Calculated properties

According to LDA, ordered Ge0.5Si0.5O2 (No. 31) (+3% shear strain between [001] and [100]) has an effective mass of electrons of 0.39 m0.

According to r²SCAN, ordered Hf0.75Zr0.25O2 (No. 1) has an effective mass of electrons of 1.47 m0.

At the PBE level, ordered Ge1.5Si1.5N4 (No. 9) (+2.4% biaxial strain in the (001) plane) shows an effective mass of electrons of 0.35 m0.

At the PBE level, β-NaS (P63/mmc) (at 6 GPa) shows an effective mass of electrons of 0.58 m0.

At the PBE level, TiSnBa2O6 (No. 123) (+0.5% biaxial strain in the (110) plane) shows an effective mass of electrons of 0.67 m0.

At the r²SCAN level, H2Mg2SiO5 (Imm2) (-1% biaxial strain in the (001) plane) shows an effective mass of electrons of 0.47 m0.

At the PBEsol level, LaLuO3 (C2/m) (+2% uniaxial strain along [100]) shows an effective mass of electrons of 1.18 m0.

According to PBE, NbTaLi2O6 (No. 146) (+1% uniaxial strain along [0001]) (remark: doubtful) has an effective mass of electrons of 1.50 m0.